DFT results

Calculations on tetragonal TaTiN₂ (P4/mmm) with PBE yield a density of states within about 0.2 eV of the Fermi energy of 0.469 states/eV per atom.
With PBE, we obtain for monoclinic ordered HfGe₀.₅Si₀.₅O₄ (C2) (remark: doubtful: it includes the strain energy of another functional's geometry) a formation enthalpy of -2.66 eV/atom.
With PBEsol, we obtain for Pd3Nb2Se8 (Pbam) (at 1.5 GPa) a computed energy gap of 0.35 eV.
With PBE+D3(BJ), we obtain for trigonal ordered In₀.₂₅Ga₀.₇₅Te (P3m1) ((0001) biaxial strain, ε = +1.5%) a unit-cell edge length a of 4.191 Å, a lattice constant c of 16.77 Å, a crystallographic density Dx of 5.433 g/cm^3, an average nearest-neighbor distance of 2.639 Å, a minimum first-shell coordination distance d_min of In of 2.619 Å and a longest In–neighbour distance in the first coordination sphere of 2.831 Å.